Ag2Pa(10-11) surface in P6/mmm, hexagonal by r2SCAN+rVV10 => surface energy per unit area 1.66 J/m2
ZrLa3O(110) surface in Pm-3m, cubic by PBEsol (remark: perhaps lowered by a distortion) => surface energy per unit area 1.12 J/m2
Ta7BiO19(10-12) surface in P-6c2, hexagonal by r2SCAN => surface energy per unit area 1.22 J/m2
Ga3AlN4 in Pmn21, (110) surface by r2SCAN => surface energy per unit area 1.98 J/m2
A15 Nb3Si(111) surface by r2SCAN => surface energy per unit area 2.16 J/m2
KSr2Si4O10F in P-1, (010) surface by r2SCAN (remark: perhaps lowered by a distortion) => surface energy per unit area 1.32 J/m2
Zn16AuHo2(01-11) surface in R3m, rhombohedral by r2SCAN => surface energy per unit area 1.25 J/m2
ordered BeSn0.5Ge0.5P2(001) surface in I-4, tetragonal by r2SCAN (remark: may be polar) => surface energy per unit area 1.15 J/m2
Ta2Hf3Ge3(11-22) surface in P6_3/mcm, hexagonal by PBEsol => surface energy per unit area 2.18 J/m2
Ag2GeS3(010) surface in Cmc2_1, orthorhombic by r2SCAN => surface energy per unit area 0.28 J/m2
HfZr5N5 in C2/m, (20-1) surface by PBEsol => surface energy per unit area 1.72 J/m2
Re2VTi(110) surface in Fm-3m, cubic by r2SCAN => surface energy per unit area 3.27 J/m2